Simulation summary

Crystal & Symmetry & Method & Average electron effective mass [m0] \\
\hline
C8H12CdCl2N6O6 & P-1 & r²SCAN+rVV10 & 31.00 \\
KTl$_{2}$BrF$_{2}$ & P2$_{1}$/m, no. 11 & r²SCAN+rVV10 & 0.83 \\
layered double perovskite Cs$_{4}$CdSb$_{2}$Cl$_{12}$ & - & r²SCAN+rVV10 & 0.56 \\
Chevrel-phase MgMo3Se4 & P-1 & DFT (r2SCAN) & 1.40 \\
K$_{4}$NaCuO$_{2}$S & P4/mmm, no. 123 & r²SCAN+rVV10 & 0.70 \\
Ag3SeF & R3 & DFT (r2SCAN) & 0.49 \\
neptunium trihydride & Cmc2$_{1}$, no. 36 & DFT (r2SCAN) & 1.40 \\
K$_{2}$TaBr$_{2}$Cl$_{4}$ & C2/m, no. 12 & r²SCAN+rVV10 & 3.60 \\
spinel Ho$_{2}$MgSe$_{4}$ & - & r²SCAN+rVV10 & 0.40 \\
RbAgI$_{2}$ & Cmcm, no. 63 & r²SCAN+rVV10 & 0.32 \\
MgCrF5 & P21/c & r²SCAN+U & 2.70 \\
tetragonal palladium(II) oxide & P4$_{2}$/mmc, no. 131 & HSE06+SOC & 1.40 \\
RaAg$_{2}$O$_{4}$ & I4$_{1}$/a, no. 88 & DFT (r2SCAN) & 15.00 \\
Li2NiGe3O8 & P4332 & r²SCAN+U & 0.41 \\
Tl$_{5}$PS$_{4}$F$_{2}$ & Amm2, no. 38 & r²SCAN+rVV10 & 0.48 \\
C$_{14}$H$_{6}$Ag$_{2}$N$_{2}$NiO$_{10}$ & P$\bar{1}$, no. 2 & r²SCAN+rVV10 & 4.00 \\